cubic perovskite CsCaH3: calculated and measured properties

Lattice constant a. Measurements give 4.617 Å (cubic perovskite, 298 K, XRD). Calculations give 4.613 Å with DFT-HSE06 and 4.608 Å with DFT-r2SCAN.